- bare (010) β-Ga<sub>2</sub>O<sub>3</sub>, surface Ga atom (bonded to 3 O, and to Cl of the adsorbate; 0.1 Å above the adsorbate-free surface's top heavy atom; Ga-O 1.82 to 1.91 Å, Ga-adsorbate Cl 2.22 Å) beside reacted HfCl4 (split into Cl3Hf (on Ga and O) and Cl (on Ga)), surface concentration Γ = 0.73 nm⁻²: r2SCAN ΔSCF on r2SCAN+rVV10 geometries (remark: its lab check passed, but had no case like this; the surface is metastable, as it has a lower form; other products may be lower) Ga 2p3/2 relative binding energy (substrate line set to zero) 0.70 eV, Ga 2p3/2 CLS in the initial-state approximation, relative to the substrate peak 0.79 eV, final-state contribution to the Ga 2p3/2 core-level shift relative to the substrate peak -0.09 eV
- pristine GaN(10-10), surface Ga atom (bonded to 3 N, and to O of the adsorbate; level with the adsorbate-free surface's top heavy atom) beside intact adsorbed iPrOH, surface concentration Γ = 1.01 nm⁻²: HSE06 ΔSCF on r2SCAN+rVV10 geometries (remark: its lab check passed, but had no case like this; at best metastable, as a reacted form is lower) Ga 2p3/2 relative binding energy (substrate line set to zero) 0.36 eV